Si(CH3)3(N(C(CH3)(NCH3))(CH3))–Cu(111) adsorption system
functional: rev-vdW-DF2
shortest interfacial N–Cu bond, adsorbate N to surface Cu: 2.13 Å
max. C-N bond length (adsorbate): 1.47 Å
d(C–C) in the adsorbate: 1.51 Å
intramolecular N–Si bond length of the adsorbed species: 1.81 Å
max. Si-C bond length (adsorbate): 1.88 Å